With r2SCAN, we obtain for a neutral missing Zr atom (next to 3 C and 3 N) in rhombohedral Zr3CN (No. 160) (35-atom supercell, referenced to the pure elements) a formation energy of 5.55 eV.

Calculations on a neutral missing Te atom (next to 2 Pb and 4 Sn) in triclinic PbSnSTe (No. 2) (32-atom supercell, referenced to the pure elements) with PET-OMAD-S (machine-learned potential) yield a formation energy of 1.71 eV.

Calculations on neutral O at an interstitial site in cubic Cs2TaBr6 (No. 225) (36-atom supercell, referenced to the pure elements) with r2SCAN yield a formation energy of -2.79 eV.

With MACE-MPA-0 (machine-learned potential), we obtain for a neutral La vacancy (10-fold site) in La3Pt2 (R-3) (30-atom cell, La-rich) (remark: doubtful: a label or description may not fit the structure that was computed) a formation energy of 0.69 eV.

With PET-MAD-S 1.6 (machine-learned potential), we obtain for a neutral Cu interstitial in Au5Ag2Cu (C2/m) (32-atom cell, from the pure elements) a formation energy of 1.64 eV.

With PET-OMAD-S (machine-learned potential), we obtain for a neutral W vacancy (site 1 of 2) in TiNbW2N4 (Amm2) (24-atom cell, from the pure elements) a formation energy of 0.87 eV.

With r²SCAN+SOC, we obtain for a neutral missing Cu atom in tetragonal Pt3CuAl2 (No. 123) (24-atom supercell, referenced to the pure elements) a formation energy of 0.87 eV.

Calculations on a neutral missing P atom (site 5 of 8) in monoclinic ordered Ga0.625Al0.375P (No. 8) (32-atom supercell, referenced to the pure elements) with PET-OMat-S (machine-learned potential) yield a formation energy of 3.07 eV.